Computed values

[HSE06-D3(BJ)//r²SCAN+rVV10] a-SiO2 with 1.4 free OH/nm², ligand transfer O* + POCl3 → O-POCl2* + Cl*, which hands Cl to a top Si atom (originally bonded to 4 O), lateral cell area of 1.45 nm² (remark: not checked against measurements; a lower path may exist; one patch of a glass that a learned potential made; the site is in a strained three-membered ring; the surface is metastable, as it has a lower form): activation barrier relative to the adsorbed state = 2.38 eV, TS energy relative to separated reactants = 1.41 eV, reverse activation energy = 3.57 eV, effective barrier, defined as the largest rise from any state to a later state = 2.38 eV
[HSE06-D3(BJ)//r²SCAN+rVV10 with a CCSD(T) cluster correction] β-Si3N4(0001) surface with 6.0 NH2/nm² and 6.0 NH/nm², reaction N-SiH2(SiH3)* + NH3 → N-SiH2(NH2)* + SiH4 (co-reactant's ligand exchange; following N-H* + Si3H8 → N-SiH2(SiH3)* + SiH4; the grafted Si is bonded to one NH of the surface), periodic cell with a 1.50 nm² cross section (remark: r2SCAN+rVV10 missed its lab check on barriers): energy barrier relative to the adsorbed reactants = 1.31 eV, ETS relative to the separated reactants = 0.98 eV, E(TS) − E(adsorbed products) = 1.80 eV, overall barrier height including desorption, max(Ej − Ei) over all states i and later states j = 1.31 eV
[r²SCAN+rVV10] Ge(100)-(2×1), with one H on each dimer atom, etch step F2(g) → F (on a further Ge) + F (on the site's own Ge), with none of the surface's bonds parted, though Ge-Ge is stretched to 3.0 Å (the first reaction of F2 near the Ge-Ge back bond of (*Ge)2(*GeH)GeH), 1.28 nm² cell (remark: this method missed its lab check on barriers; a spin crossing wasn't calculated; another bond may react more easily; no saddle was found): reaction barrier relative to the initial structure of the pathway = 0.00 eV